First-principles data

Within HSE06 + spin-orbit coupling, BaSn2O3 in C2/c is found to have a ni(900 K) of 4e+15 cm^-3.